r2SCAN+rVV10 predicts that Na3LiF2 in R-3m has a volume of 17.2 A^3/atom. r2SCAN predicts that Ti3Ni16Ru4P6 in R3m has a density of 8.10 g/cc, a decomposition energy ΔE_d (compound minus competing phases) of -3 meV/atom, a cohesive energy per atom of 5.18 eV per atom and a DOS at the Fermi level of 0.40 per eV per atom. r2SCAN+rVV10 predicts that CuMg2I5 in Cmcm has a total magnetic moment per atom of 0.00 Bohr magnetons per atom. r2SCAN gives WTeO6 in P312 a total magnetic moment per atom of 0.00 Bohr magnetons per atom. DD-r2SCANH with spin-orbit coupling predicts that Lu3GaO6 in R-3 has a computed electronic band gap of 6.81 eV. r2SCAN+rVV10 predicts that Zr2N2ICl in C2/m has a volume of 19.3 A^3/atom. r2SCAN gives SrWO2N in Pmma a volume of 12.6 A^3/atom. r2SCAN predicts that Hf3Ru2Pd in P-3m1 has a volume of 17.2 A^3/atom. r2SCAN+rVV10 predicts that Hg3Se2Br2 in P-4m2 has a ΔH_f of -0.34 eV per atom. r2SCAN gives RhSeCl in P63mc a density of 5.45 g/cc, a decomposition energy ΔE_d (compound minus competing phases) of -68 meV/atom and a cohesive energy per atom of 3.83 eV per atom. an independent-particle absorption spectrum (r2SCAN, shifted to G0W0's gap) gives rutile TiO2 in P42/mnm a computed offset of the absorption edge above E_g of 0.51 eV. r2SCAN, at 300 K with vibrations gives half-Heusler HfIrSb a r2SCAN volume at 300 K including vibrational effects of 20.96 A^3/atom.